## clean Mo(110), F atom (bonded to C; one of 3 alike) of intact adsorbed hexafluorobutadiene, adsorbed at an areal density of 0.89/nm²
RPBE ΔSCF on r2SCAN+rVV10 geometries results
remark: not checked against measurements; at best metastable, as a reacted form is lower
ΔE_B(F 1s) + Φ(adsorbate-free surface), relative to the average over 3 F bonded to C in gaseous C4F6: -3.79 eV